Computed values

compound  symmetry  case  functional  result
NiAs-type ScTe  No. 194  wavelength: 633, thickness: 10  DFT (r2SCAN)  redness a* 4; yellowness b* -6; chroma C* 7; share of sunlight that a flat surface absorbs 58 %; transmittance of daylight through a film 10 nm thick 65 %; width of the hyperbolic range of photon energy 0.00 eV
Sc4Se3S2  No. 12  wavelength: 555, thickness: 200  DFT-PBEsol  redness a* -3; yellowness b* -10; chroma C* 10; share of sunlight that a flat surface absorbs 62 %; transmittance of daylight through a film 200 nm thick 6 %; width of the hyperbolic range of photon energy 0.00 eV
AgBaO2  No. 123  wavelength: 633, thickness: 10  DFT-PBEsol  redness a* 21; yellowness b* 7; chroma C* 22; share of sunlight that a flat surface absorbs 57 %; transmittance of daylight through a film 10 nm thick 86 %; width of the hyperbolic range of photon energy 1.58 eV
Y2SrO2  No. 139  wavelength: 1550, thickness: 10  DFT-PBEsol  redness a* 18; yellowness b* 40; chroma C* 44; share of sunlight that a flat surface absorbs 58 %; transmittance of daylight through a film 10 nm thick 80 %; width of the hyperbolic range of photon energy 0.10 eV
ScTiN2  R-3m  wavelength: 633, thickness: 10  DFT (r2SCAN)  redness a* 5; yellowness b* 1; chroma C* 5; share of sunlight that a flat surface absorbs 46 %; transmittance of daylight through a film 10 nm thick 70 %; width of the hyperbolic range of photon energy 0.00 eV
Ni4LiO5  No. 87  wavelength: 633, thickness: 10  r2SCAN+U  redness a* 29; yellowness b* 15; chroma C* 33; share of sunlight that a flat surface absorbs 64 %; transmittance of daylight through a film 10 nm thick 92 %; width of the hyperbolic range of photon energy 1.43 eV
Ba2NaO  No. 67  wavelength: 555, thickness: 200  DFT-PBEsol  redness a* -3; yellowness b* 26; chroma C* 26; share of sunlight that a flat surface absorbs 47 %; transmittance of daylight through a film 200 nm thick 0.00 %; width of the hyperbolic range of photon energy 0.00 eV
Y3Bi2Te  Immm  wavelength: 1550, thickness: 10  DFT (r2SCAN)  redness a* -1; yellowness b* -2; chroma C* 2; share of sunlight that a flat surface absorbs 62 %; transmittance of daylight through a film 10 nm thick 39 %; width of the hyperbolic range of photon energy 0.00 eV